{"compound": "Sc2CF2", "space_group": "P-3m1", "system": "free-standing 2D crystal, 1L", "method": "HSE06+D3", "conduction band minimum below the vacuum level [eV]": 3.46}
{"compound": "Ni3Co", "space_group": "R-3m", "system": "(11-20) surface, 3.7 Å thick film", "method": "HSE", "remark": "doubtful: it includes the strain energy of another functional's geometry", "surface energy σ [J/m2]": 1.68}